Calculated properties

A surface Ir atom (bonded to 9 Ir, and to C of the adsorbate; level with the adsorbate-free surface's top heavy atom; one of 4 alike) beside the adsorbed product of the step CCTBA → CO* + C11H10Co2O5* (CCTBA dissociates at its Co-C bond) on clean Ir(111) (surface coverage 0.98 nm⁻²) was studied in r²SCAN ΔSCF on r²SCAN+rVV10 geometries (remark: its lab check passed, but had no case like this; the product may have lower forms), where its core-level Ir 4f7/2 binding energy (from the Fermi level, calibrated to one measured line) equals 60.43 eV, its core-level Ir 4f7/2 binding-energy shift (relative to the substrate's own line) equals -0.38 eV, its initial-state part of the Ir 4f7/2 shift (relative to the substrate's own line) equals -0.45 eV and its final-state (screening) part of the Ir 4f7/2 shift (relative to the substrate's own line) equals 0.07 eV.